Simulation summary

HSE06-D3(BJ)//r2SCAN+rVV10 gives the reaction Ta-N-H* + TaCl5 → Ta-N-TaCl4* + HCl (next cycle's ligand exchange; following N-H* + TaCl5 → N-TaCl4* + HCl and then N-TaCl4* + NH3 → N-TaCl3(NH2)* + HCl and then N-TaCl3(NH2)* + NH3 → N-TaCl2(NH2)2* + HCl and then N-TaCl2(NH2)2* + NH3 → N-TaCl(NH2)3* + HCl and then N-TaCl(NH2)3* + NH3 → N-Ta(NH2)4* + HCl; the grafted Ta is bonded to one NH of the surface) on β-Si3N4(0001) with NH2 at 6.0 × 10¹⁴ cm⁻² and NH at 6.0 × 10¹⁴ cm⁻² (computational cell spanning 1.50 nm^2) (remark: not checked against measurements) a reactant adsorption energy (negative if bound) of -2.20 eV, an energy of reaction ΔEr (reactants and products both separated) of -1.17 eV, a ΔE from infinitely separated reactants to infinitely separated products for the best of the sites tested of -1.30 eV, an energy of the adsorbed products relative to the separated reactants, prior to desorption of -1.63 eV and an E_des of the gas-phase product of 0.46 eV. rev-vdW-DF2//r2SCAN+rVV10 gives the reaction HfCl4 → HfCl3* + Cl* (dissociative adsorption) on bare amorphous HfO2 (1.19 nm² cell) (remark: not checked against measurements; includes a rearrangement of the surface; one patch of a glass that a learned potential made) a reactant adsorption energy (negative if bound) of -3.01 eV. r2SCAN+rVV10 gives the ligand transfer Cl* + HCOOH → HCOO* + HCl, which hands HCOO to the added Co atom (originally bonded to 4 Cl) on CoCl2(10-14) plus one CoCl2 unit (in-plane supercell area: 1.49 nm2) (remark: not checked against measurements) an adsorption energy before reaction (negative if bound) of -1.42 eV, a reaction energy at infinite separation of both reactants and products of -0.04 eV, a ΔE_rxn (separated reactants → adsorbed products, before desorption) of -0.35 eV, a desorption energy of the volatile product of 0.30 eV and a reaction energy from the separated reactants to the separated products, in the surface's lowest form found of -0.20 eV. ωB97M-V//r2SCAN+rVV10 predicts that the reaction O-H* + Fe(acac)3 → O-Fe(acac)2* + Hacac (first ligand exchange) on α-cristobalite SiO2(101) terminated by 4.9 non-geminal single silanol groups per nm² (1.63 nm² simulation cell) (remark: not checked against measurements) has an adsorption energy before reaction (negative if bound) of -1.40 eV, an E_rxn (separated products vs. separated reactants) of -0.49 eV, an E_rxn at the most stable site found (separated products vs. separated reactants) of -0.80 eV, a ΔE_rxn from the separated reactants to the adsorbed products, prior to desorption of -1.28 eV and a desorption energy of the gas-phase product of 0.79 eV. r2SCAN+rVV10 predicts that the reaction O-SiH2(NHtBu)* + H2O → O-SiH2(OH)* + tBuNH2 (co-reactant's ligand exchange; following O-H* + SiH2(NHtBu)2 → O-SiH2(NHtBu)* + tBuNH2; the grafted Si is bonded to one O of the surface) on hydroxylated α-Al2O3(0001) (15.3 bridging OH nm⁻²) (computational cell spanning 1.37 nm^2) (remark: not checked against measurements) has a reactant adsorption energy (negative if bound) of -0.66 eV, an energy of reaction ΔEr (reactants and products both separated) of -0.29 eV, a ΔE from infinitely separated reactants to infinitely separated products for the best of the sites tested of -0.43 eV, an energy of the adsorbed products relative to the separated reactants, prior to desorption of -1.00 eV and an E_des of the gas-phase product of 0.70 eV. r2SCAN+rVV10 predicts that the etch step CCl4(g) → CCl3 (on 1 Ag) + Cl (on 3 Ag) (CCl4 breaking its C-Cl bond) on bare Ag(111) (1.15 nm² cell) (remark: not checked against measurements) has an adsorption energy before reaction (negative if bound) of -0.54 eV and a reaction energy relative to the separated reactants of -1.92 eV. RPBE//r2SCAN+rVV10 predicts that the reaction SbH3(g) → SbH2* + H* (dissociative adsorption) at the two atoms of one dimer (bare Ge and bare Ge) on otherwise Cl-covered Ge(001)-2×1 (2.56 nm² cell) (remark: not checked against measurements) has an adsorption energy before reaction (negative if bound) of -0.50 eV and a reaction energy from separated reactants to product of -1.23 eV. RPBE//r2SCAN+rVV10 predicts that the ligand transfer F* + Al(C2H5)3 → C2H5* + AlF(C2H5)2, which hands C2H5 to a top In atom (originally bonded to 6 F) on InF3(01-12) (in-plane supercell area: 1.17 nm2) (remark: not checked against measurements) has an adsorption energy before reaction (negative if bound) of -0.95 eV, a reaction energy at infinite separation of both reactants and products of -0.70 eV, a ΔE_rxn (separated reactants → adsorbed products, before desorption) of -0.95 eV, a desorption energy of the volatile product of 0.24 eV and a reaction energy from the separated reactants to the separated products, in the surface's lowest form found of -0.55 eV. r2SCAN+rVV10 gives the reaction N-H* + Sn(NMe2)4 → N-Sn(NMe2)3* + HNMe2 (first ligand exchange) on TiN(111) surface with every next-layer N site occupied by NH (0.93 nm² simulation cell) (remark: not checked against measurements; a structure isn't fully relaxed) an adsorption energy before reaction (negative if bound) of -0.88 eV. r2SCAN+rVV10 gives the etch step (*Si)(*SiF)2SiF + HCl(g) → (*Si)(*SiF)SiClF + *SiHF (HCl breaking the Si-Si chain bond) on (110) surface of silicon with every outermost atom terminated by a single fluorine atom (lateral cell size: 1.25 nm²) (remark: not checked against measurements) a reactant adsorption energy (negative if bound) of -0.24 eV and a product energy relative to the separated reactants of 0.09 eV. r2SCAN+rVV10 predicts that the reaction H2(g) + Cl* → H* + HCl(g) (exchange with a surface group; the molecule's H atom bonds to the surface group's Cl atom, and the rest of the molecule stays on the surface) at a surface Ga atom on otherwise adsorbate-free GaN(10-10) surface (H adsorbed on a neighbouring N atom, 1.32 nm² slab cell) (remark: not checked against measurements) has an adsorption energy before reaction (negative if bound) of -0.19 eV and an E_rxn (separated products vs. separated reactants) of 1.24 eV. r2SCAN+rVV10 gives the etch step *Y + *OH + HBr(g) → *Y-Br + H2O(g) (HBr turning OH into H2O; once the site has reacted with 1 HBr) on bare C-type (bixbyite) Y2O3(111) (lateral cell size: 1.94 nm²) (remark: not checked against measurements) a reactant adsorption energy (negative if bound) of -0.34 eV, an energy of reaction for infinitely separated reactants and products of -0.38 eV, a ΔE (separated reactants → adsorbed products) of -1.03 eV and a desorption energy E_des of the volatile product of 0.65 eV. rev-vdW-DF2//r2SCAN+rVV10 predicts that the etch step CHF3(g) → CF2 (on 1 C and 1 Si) + F (on 1 Si) + H (on 1 C) (CHF3 breaking its C-F bond) on bare 4H polytype SiC(11-20) (in-plane supercell area: 1.07 nm2) (remark: not checked against measurements) has an adsorption energy before reaction (negative if bound) of -0.35 eV and a reaction energy relative to the separated reactants of -3.01 eV. rev-vdW-DF2//r2SCAN+rVV10 gives the reaction Si2H6(g) → SiH3* + SiH3* (dissociative adsorption; SiH3 goes to the Ga atom and SiH3 to the As atom) at two bonded surface atoms (bare Ga and bare As) on adsorbate-free GaAs(111)A in its (2×2) phase (1.66 nm² simulation cell) (remark: not checked against measurements) an adsorption energy before reaction (negative if bound) of -0.33 eV and a reaction energy from separated reactants to product of -0.13 eV. RPBE//r2SCAN+rVV10 predicts that the reaction CoCp(CO)2 → Co(C5H5)(CO)* + CO* (dissociative adsorption) on adsorbate-free Ta(110) (1.23 nm² simulation cell) (remark: not checked against measurements) has an adsorption energy before reaction (negative if bound) of -3.75 eV, a reaction energy from separated reactants to product of -3.45 eV and a product energy referenced to the separated reactants, at the energetically preferred site found of -3.94 eV. rev-vdW-DF2//r2SCAN+rVV10 predicts that the etch step *InF3 + HF(g) → *InF3-F + H (on 1 O) (HF splitting its H-F bond) on fluorinated Ia-3 In2O3(111) carrying 10.1 F per square nanometre (at a site with one In that starts bonded to O at 2.09, O at 2.17, O at 2.29, F at 2.11, F at 2.16 and F at 2.24 Å, 1.78 nm² cell) (remark: not checked against measurements; the surface has many forms, and lower ones may exist) has a reactant adsorption energy (negative if bound) of -0.82 eV. RPBE//r2SCAN+rVV10 gives the ligand transfer F* + Hacac → acac* + HF, which hands acac to a top Sn atom (originally bonded to 6 F) on SnF4(001) (in-plane supercell area: 1.65 nm2) (remark: not checked against measurements) an adsorption energy before reaction (negative if bound) of -0.72 eV and a reaction energy at infinite separation of both reactants and products of 0.18 eV. ωB97M-V//r2SCAN+rVV10 gives the ligand transfer F* + BF2Cl → Cl* + BF3, which hands Cl to a top Zn atom (originally bonded to 4 F and 1 O) on fluorinated wz-ZnO(10-10), 11.9 F nm⁻² (in-plane supercell area: 1.34 nm2) (remark: not checked against measurements; the surface is metastable, as it has a lower form) an adsorption energy before reaction (negative if bound) of -1.01 eV, a reaction energy at infinite separation of both reactants and products of -1.17 eV, a ΔE_rxn (separated reactants → adsorbed products, before desorption) of -2.03 eV and a desorption energy of the volatile product of 0.86 eV. RPBE//r2SCAN+rVV10 predicts that the reaction TiCl4 → TiCl3* + Cl* (dissociative adsorption) on bare InP(110) surface (1.47 nm² simulation cell) (remark: not checked against measurements) has an adsorption energy before reaction (negative if bound) of 0.17 eV and a reaction energy from separated reactants to product of 0.05 eV. rev-vdW-DF2//r2SCAN+rVV10 predicts that the etch step *NH + HF(g) → F (on 1 W) + *NH-H (HF splitting its H-F bond; once the site has reacted with 1 HF) on bare tetragonal W2N(001), of the β-Mo2N type (in-plane supercell area: 1.46 nm2) (remark: not checked against measurements; its electronic state is in doubt; the surface is metastable, as it has a lower form) has an adsorption energy before reaction (negative if bound) of -0.67 eV and a reaction energy relative to the separated reactants of -1.91 eV. rev-vdW-DF2//r2SCAN+rVV10 gives the etch step (*C)2(*CH)CH + HCl(g) → (*C)2CHCl + *CH2 (HCl breaking the C-C dimer bond) on diamond(100)-(2×1), with one H on each dimer atom (1.01 nm² cell) (remark: not checked against measurements) a reactant adsorption energy (negative if bound) of -0.14 eV and a product energy relative to the separated reactants of 1.46 eV. ωB97M-V//r2SCAN+rVV10 predicts that the ligand transfer F* + Ga(CH3)3 → CH3* + GaF(CH3)2, which hands CH3 to a top Zr atom (originally bonded to 6 F) on (-111) surface of β-ZrF4 (in-plane supercell area: 1.80 nm2) (remark: not checked against measurements) has an adsorption energy before reaction (negative if bound) of -0.62 eV, a reaction energy at infinite separation of both reactants and products of 1.12 eV, a ΔE_rxn (separated reactants → adsorbed products, before desorption) of -0.59 eV and a desorption energy of the volatile product of 1.71 eV. r2SCAN+rVV10 gives the etch step (*Ge)(*Si)(*SiH)GeH + HCl(g) → (*Ge)(*SiH)GeHCl + *SiH (HCl breaking the Ge-Si back bond) on H/Si0.5Ge0.5(100)-(2×1) at a coverage of one H on each dimer atom (initial d(Ge–H) = 1.54 Å, d(Ge–Si) = 2.40 and 2.46 Å, d(Ge–Ge) = 2.44 Å at the reacting Ge, cleaved bond 2.40 Å, cell area 1.22 nm²) (remark: not checked against measurements; one random arrangement of the alloy) a reactant adsorption energy (negative if bound) of -0.17 eV and a product energy relative to the separated reactants of 0.02 eV. HSE06-D3(BJ)//r2SCAN+rVV10 gives the ligand transfer F* + SiCl2(CH3)2 → Cl* + SiFCl(CH3)2, which hands Cl to a top Pb atom (originally bonded to 7 F) on (111) surface of β-PbF2 (in-plane supercell area: 1.35 nm2) (remark: not checked against measurements) an adsorption energy before reaction (negative if bound) of -0.79 eV.